DFT results

compound	system	theory	remark	d_min(Cl_ads-O_surf) [angstrom]	minimum H-bond length, surface O-H···Cl (H···acceptor distance) [angstrom]
adsorbed Cl atom on AlN(101̄0) with every outermost Al capped by one OH and every outermost N by one H	areal density of adsorbates: 1.08 nm⁻²	r²SCAN+rVV10	the surface is metastable, as it has a lower form	2.38	2.37